Simulation summary

HSE06 on r2SCAN geometries gives an In atom (bonded to 6 O at 2.06 to 2.53 Å) in amorphous mixed oxide of indium, gallium and zinc in the atomic proportions 3:1:2 (undefected host, quenched structure no. 6) (remark: such values missed their lab check, which had only other elements; a learned potential made the glass) a nuclear quadrupole interaction constant C_Q(¹¹⁵In) of -115 MHz. HSE06 on r2SCAN geometries gives an In atom (bonded to 6 O; 3.08 Å from the defect) at interstitial H (charge -1; as H on metal; nearest metals Zn at 1.6 Å, In at 2.3 Å, In at 2.5 Å, Zn at 2.8 Å and In at 3.1 Å) in amorphous In-Zn oxide (In:Zn = 1:2) (remark: such values missed their lab check, which had only other elements; a learned potential made the glass; the structure isn't a minimum in HSE06; usually not the lowest form at this charge; includes a lasting rearrangement of the glass) a nuclear quadrupole interaction constant C_Q(¹¹⁵In) of -180 MHz.